Calculated properties

a-InGaZnO4 at a low density of 5.53 g/cm³, O atom (bonded to 1 In, 1 Ga and 1 Zn at 1.81 to 2.08 Å), defect-free, quenched sample 6 | HSE06 on r2SCAN geometries (remark: such values missed their lab check; a learned potential made the glass) | oxygen-17 quadrupolar coupling C_Q 4.17 MHz